Computed values

PBEsol gives MgPb$_3$Sn$_2$Te$_6$ (space group C2/m) a volume of 31.4 A^3/atom. LDA gives Zn$_3$Si (space group P6$_3$/mmc) a formation energy per atom of 0.22 eV/atom. AM05 predicts that Hf$_2$Mo$_2$C$_3$ (space group I4/mmm) has a density of electronic states g(E) within roughly 0.2 eV on either side of the Fermi level of 0.498 states/eV per atom. M06-SX predicts that ordered GaAs$_{0.5}$Sb$_{0.5}$ (space group Pmm2) has a calculated smallest direct gap of 0.659 eV. Experiment gives GaAs0.5Sb0.5 (alloy, F-43m) a band gap of 0.81 eV. r²SCAN+rVV10 predicts that Ta$_4$WRu$_3$ (space group P4/mmm) has a density of electronic states g(E) within roughly 0.2 eV on either side of the Fermi level of 0.870 states/eV per atom. r2SCAN gives Mg$_2$HgSTe$_2$ (space group Imm2) a lowest zone-center optical phonon frequency (negative if imaginary) of 22.68 cm⁻¹. optB86b-vdW predicts that Hf$_3$Rh$_2$Cu (space group P4/mmm) has a formation energy per atom of -0.63 eV/atom. PBEsol gives In$_3$PSb$_2$ (space group P3m1) a density of electronic states g(E) within roughly 0.2 eV on either side of the Fermi level of 0.058 states/eV per atom, an arithmetic mean of the Voigt and Reuss shear moduli of 22.13 GPa, a Hill-averaged Young's modulus of 57.57 GPa, a c$_{11}$ of 80.42 GPa, a c$_{12}$ of 33.39 GPa and a c$_{13}$ of 28.69 GPa. MS1 predicts that Ag2BeGeS4 (space group #121) has a formation energy per atom of -0.40 eV/atom. AM05 gives MgCdSSe (space group P3m1) (biaxially strained by +3% in the (0001) plane, cell otherwise fixed) an elastic strain energy of 16.02 meV/atom and an average in-plane stress (tensile positive) of 3.154 GPa. MACE-MPA-0 (machine-learned potential) predicts that Mg$_2$CdZnO$_4$ (space group P-4m2) ((001) biaxial strain, ε = +1%) has an elastic strain energy of 0.722 meV/atom and an average in-plane stress (tensile positive) of 0.865 GPa. r2SCAN predicts that Sn$_2$Ge$_3$S$_2$Te$_3$ (space group Cm) (remark: doubtful) has a hole eff. mass (directional harmonic avg.) of 0.321 m0. HSE06 predicts that In$_4$NPAs$_2$ (space group R3m) has a density of electronic states g(E) within roughly 0.2 eV on either side of the Fermi level of 0.058 states/eV per atom, an arithmetic mean of the Voigt and Reuss shear moduli of 28.75 GPa, a Hill-averaged Young's modulus of 75.83 GPa, a c$_{11}$ of 107.1 GPa, a c$_{12}$ of 52.28 GPa and a c$_{13}$ of 42.99 GPa. r²SCAN+D3(BJ) gives Se$_2$O (space group C2) (remark: doubtful: it relaxed to a cell whose proportions differ from the given one's by over 8%; without LO-TO splitting) a highest Γ-point phonon frequency of 491 cm⁻¹. PBEsol gives TaMo$_2$N$_3$ (space group Amm2) an electron-phonon resistivity at 300 K of 36.9 μΩ·cm. LDA gives Ta4NiCo (space group I422) (+1% uniaxial strain along [001]) a density of electronic states g(E) within roughly 0.2 eV on either side of the Fermi level of 0.934 states/eV per atom, an elastic strain energy of 1.457 meV/atom and a uniaxial normal stress (compression negative) of 3.189 GPa.